DFT results

Formula & Space group & Case & Functional & Remark & Result \\
\hline
TiS2 & I41/amd & In substituting for Ti, 1 in 8 & hybrid DFT (HSE06) & - & energy of substitution 4.02 eV \\
NiV$_{2}$TiSi$_{2}$ & R-3m, No. 166 & (11-20) surface, 3.7 Å thick & hybrid DFT (HSE06) & doubtful: it includes the strain energy of another functional's geometry & surface energy γ 1.44 J/m^2 \\
UCaBa$_{2}$O$_{6}$ & P2$_{1}$/c, No. 14 & (010) surface, 9.1 Å thick & r2SCAN+D3(BJ) & - & surface energy γ 1.32 J/m^2 \\
ordered PbS$_{0.75}$Se$_{0.25}$ & P-1, No. 2 & As-on-Se substitution (AsSe), 1 out of 4 & hybrid DFT (HSE06) & - & theoretical widest gap in the density of states around E$_{F}$ 0.410 eV; theoretical E$_{gap}$ (HOMO-LUMO) 0.000 eV \\
CdNa$_{2}$Br$_{4}$ & Cmmm, No. 65 & neutral Na vacancy defect (VNa), 28-atom supercell & hybrid DFT (HSE06) & doubtful: the run may have ended in a false, metastable or unconverged electronic or spin state & theoretical widest gap in the density of states around E$_{F}$ 4.189 eV \\
Fe$_{2}$NiSe$_{4}$ & C2/m, No. 12 & - & BEEF-vdW & doubtful: it includes the strain energy of another functional's geometry & E$_{f}$ -0.20 eV atom⁻¹ \\
Al$_{3}$FeTi$_{2}$ & P6$_{3}$/mmc, No. 194 & (10-10) surface, 4.4 Å thick & PBEsol+DMFT & - & largest persistent d-electron local moment in the paramagnet 0.599 Bohr magnetons; largest instantaneous d-electron local moment 1.847 Bohr magnetons; quasiparticle mass enhancement 1/Z 1.518 \\
RhTi$_{3}$ & Cmcm, No. 63 & (001) surface, 17.5 Å thick & r2SCAN+SOC & - & work function φ 4.24 eV \\